First-principles data

bare W(110) surface, surface W atom (bonded to 10 W, and to C and Zn of the adsorbate; 0.2 Å above the adsorbate-free surface's top heavy atom) beside intact adsorbed ZnEt2, 0.88 nm⁻² coverage
functional: r2SCAN on r2SCAN+rVV10 geometries
remark: at best metastable, as a reacted form is lower
ground-state q_Bader(W): 0.25 e
W Bader charge (core-hole state, incl. hole charge): -0.36 e

amorphous Al2O3 between W(110) electrodes with 6.2 more O per nm², W atom (bonded to 2 O at 2.18 to 2.26 Å and 10 W at 2.65 to 3.21 Å; 3.6 Å from the defect's centre; in the electrode's outer plane) at F on O's site (1.8 Å into the amorphous Al2O3 from the electrode's outer plane) in a stack
functional: r²SCAN
remark: one small model of the interface; the stack has a lower, rebuilt form; includes a wider rearrangement of the stack; atoms move off their sites
q_Bader(W) in the ground state: 0.46 e